First-principles data

Q: What does HSE06 ΔSCF on r2SCAN+rVV10 geometries give for a Cl atom (bonded to Hf of the surface) of reacted HCl (split into Cl (on Hf) and H (on O)) on amorphous HfO2 with 6.7 F atoms/nm² (coverage 0.84 per nm²) (remark: its lab check passed, but had no case like this; one small patch, and a learned potential made the glass; the surface is metastable, as it has a lower form; other products may be lower)?
A: The binding energy Eb of the chlorine 2p3/2 level with respect to the vacuum level of the surface without adsorbates (calibrated to one measured line) is 203.36 eV.